* AlCdZr2 (P4/mmm), (211) surface plane: DFT (r2SCAN) WF 3.92 eV
* Nb2Ni3Ga (P63/mmc), (10-10) surface: DFT (r2SCAN) WF 4.66 eV
* P3Pt7Sr2Ti (I-4m2), (001) surface plane: the study of adsorption in HSE06+D4 (starting from r2SCAN's structures) CO adsorption energy (HSE06+D4) -1.63 eV
* AsInSeZn (R3m), (11-20) surface plane: r2SCAN+rVV10 specific surface energy 0.57 J/m^2